At the r²SCAN+rVV10 level, MoCl<sub>5</sub> adsorbed on the hydroxylated anatase TiO<sub>2</sub> (001) surface (4.7 terminal OH nm⁻²) (coverage 0.78 × 10¹⁴ cm⁻², molecular state) (remark: the real surface's reconstruction is left out) shows an adsorption-induced deformation energy of the surface of 0.43 eV, an adsorbate deformation energy of 0.58 eV, an E<sub>int</sub> between the deformed adsorbate and surface of -2.39 eV, a non-local van der Waals contribution to the adsorption energy of -0.46 eV, a ZPE change on adsorption of 0.02 eV and a highest harmonic wavenumber of the adsorbate of 407 cm⁻¹.

According to transition-state theory on r²SCAN+rVV10, MoO2Cl2 adsorbed on a full inhibitor layer of thiophene (bound by thiophene → C4H3S* + ½ H2; 3.9 per nm²), less one molecule per cell, on TiN(100) (clean surface) (1.78 nm² periodic slab model) (remark: not checked against measurements; its electronic state is in doubt; with estimated vibrations) has an Arrhenius activation energy for molecular desorption (400 °C) of 4.21 eV, a lg(A/s⁻¹) for desorption of the undissociated molecule, T = 400 °C of 19.1, a base-10 logarithm of the rate constant for desorption of the intact molecule in s⁻¹ at 250 °C of -21.5, a base-10 logarithm of the rate constant for desorption of the intact molecule in s⁻¹ at 400 °C of -12.4 and a base-10 logarithm of the rate constant for desorption of the intact molecule in s⁻¹ at 550 °C of -6.7.

According to DD-RSH-CAM, substitutional La on the Hf site (La<sub>Hf</sub>) in ordered Hf<sub>0.5</sub>Zr<sub>0.5</sub>O<sub>2</sub> in P-1 (alloy with an ordered atomic arrangement) (remark: a further charge may be stable; this method missed its lab check) has a highest thermodynamically stable charge state of 1 e and a lowest thermodynamically stable charge state of -1 e.

According to r²SCAN on r²SCAN+rVV10 geometries, a surface O atom (bonded to H and Si; donating an H bond to O; 0.8 Å below the adsorbate-free surface's top heavy atom) beside reacted MeSO3H (split into CH3O3S (on Si) and H (on O)) on dried amorphous SiO<sub>2</sub> substrate with exposed, strained silicon sites and 1.4 × 10¹⁴ free OH groups per cm² (surface concentration Γ = 0.69 nm⁻²) (remark: one small patch, and a learned potential made the glass; the surface is metastable, as it has a lower form; other products may be lower) has a ground-state Bader charge of O of -1.47 e and a final-state Bader charge of O, including the core-hole charge of -0.84 e.

According to HSE06 on r²SCAN geometries, an H atom (of a hydroxyl; nearest O at 0.969 and 2.49 Å; its O has Ga at 1.87 Å (which has 4 O), Zn at 2.01 Å (4 O)) at interstitial H (charge -1; as a hydroxyl; nearest metals Ga at 2.4 Å, Zn at 2.5 Å, Zn at 2.9 Å, Zn at 2.9 Å and Ga at 3.1 Å) in amorphous phase of InGaZnO<sub>4</sub> (3 K/ps quench) (remark: such values missed their lab check, which had only other elements; a learned potential made the glass; metals trap two of the electrons, and in HSE06 such forms are almost never as stable as charge +1) has a C_Q (e²qQ/h) of ²H of 0.292 MHz and an EFG asymmetry parameter η of 0.05.

According to r²SCAN+rVV10//rev-vdW-DF2, the Al(CH<sub>3</sub>)<sub>2</sub>* fragmentation step giving Al(CH<sub>3</sub>)* + CH<sub>3</sub>* on an Mo(111) slab (remark: the same calculation in rev-vdW-DF2 missed its lab check) has an activation barrier relative to the adsorbed reactant of 0.36 eV.

According to r²SCAN+rVV10, single Rh adatom on a free-standing pristine 1T-PtSe<sub>2</sub> monolayer (at the site where it adsorbs) (remark: this method missed its lab check) has a normal distance to the central plane of the 2D layer of 2.67 Å.

At the rev-vdW-DF2//r²SCAN+rVV10 level, the reaction SiH4(g) + Cl* → H* + SiH3Cl(g) (exchange with a surface group; the two bonds swap partners) at a surface Si atom on chlorine-terminated Si(001)-2×1 surface with one germanium atom just beneath the reaction site (2.36 nm² simulation cell) (remark: not checked against measurements) shows a surface reaction barrier from the adsorbed reactant, E<sub>act</sub> of 1.51 eV, an energy of the transition state above the separated reactants of 1.38 eV and a reverse barrier height with respect to the products in their adsorbed state of 1.26 eV.

At the HSE06 on r²SCAN+rVV10 geometries level, tetragonal Y:ZrO<sub>2</sub> (space group P42/nmc) with 6.25% Y on the cation sublattice, 1.56% compensating vacancies on the O sublattice and sequential dopant filling of adjacent cation layers perpendicular to the polar phase's c axis (no external stress, supercell composition Zr<sub>30</sub>Y<sub>2</sub>O<sub>63</sub>) (remark: the same calculation in r2SCAN+rVV10 missed its lab check) shows a relative energy (polar Pca2_1 phase = 0) of 4.8 meV per formula unit.

At the r²SCAN + T-matrix and Boltzmann transport level, S on O's site in alpha-Al2O3 in R-3c (neutral, 1e20 defects/cm³, averaged over directions) (remark: this method missed its lab check) shows a κ<sub>ph</sub> at T = 200 K of 59.7 W/m-K, a κ<sub>ph</sub> at T = 400 K of 24.1 W/m-K and a κ<sub>ph</sub> at T = 600 K of 15.9 W/m-K.

At the PBE0-D3(BJ) level, the gas-phase reaction Mo(NH2)5 → Mo(NH2)4 + NH2 shows an initial-state Mo-N bond length for the ligand that is lost of 1.976 Å, a summed Wiberg-Mayer bond order to the departing ligand of 0.93, an inverse compliance constant of the breaking bond of 300 N/m, a QTAIM charge of the leaving ligand in the reactant of -0.47 e and an electronic dissociation energy with fragments kept at their geometries in the reactant of 346 kJ mol⁻¹.

At the PBE0-D3(BJ)//ωB97X-D3(BJ) level, F atom loss from gaseous AsO<sub>2</sub>F to form AsO<sub>2</sub> (remark: not checked against measurements) shows a bond dissociation energy D_0 of 3.71 eV.

At the binary-encounter-Bethe (BEB) theory on Hartree-Fock orbitals with an ωB97M-V threshold level, gaseous BH(NMe2) (name: (dimethylamido)hydridoboron) (remark: not checked against measurements) shows a peak total electron-impact ionisation cross-section of 9.90 Å² and an electron impact energy at maximum σ<sub>ion</sub> of 74 eV.

At the r²SCAN+rVV10 level, wurtzite Al<sub>0.67</sub>Sc<sub>0.33</sub>N with 2.08% Ti on the cation sublattice and 2.08% C on the anion sublattice (stress-free, one Al<sub>31</sub>Sc<sub>16</sub>TiCN<sub>47</sub> SQS, homogeneous ferroelectric reversal along the path through the layered-hexagonal nonpolar reference) shows a mean distance moved by the anions relative to the cations of 1.025 Å and a path-averaged effective charge of an anion of -3.04 e.

At the GGA-PBEsol level, wurtzite-type AlN with lithium substituted on 8.33% and hafnium on 16.7% of the cation sites (zero stress, one Al<sub>36</sub>Hf<sub>8</sub>Li<sub>4</sub>N<sub>48</sub> special quasirandom structure (SQS)) shows a κ<sub>⊥</sub> (static, perpendicular to c, fixed strain) of 9.74 and a low-frequency dielectric constant for E ∥ c, clamped cell of 12.60.

At the r²SCAN level, an O vacancy (charge +1; the missing O was bonded to 1 In and 3 Ga; nearest metals Ga at 1.8 Å, Ga at 2.1 Å, Ga at 2.5 Å, In at 2.5 Å and Ga at 3.2 Å) in amorphous In-Ga-Zn-O (In:Ga:Zn = 1:4:1) (remark: not checked against measurements; a learned potential made the glass; this form is never the stable one in HSE06) shows an overall ESR hyperfine broadening from In, Ga and H nuclei (standard deviation σ) of 136.5 mT, an RMS field spread σ<sub>B</sub> of the whole In, Ga and H EPR hyperfine pattern about its center of gravity (largest single-nucleus contribution excluded) of 11.1 mT and an effective fraction of the ~170-atom cell over which the spin is delocalised (participation ratio) of 0.022.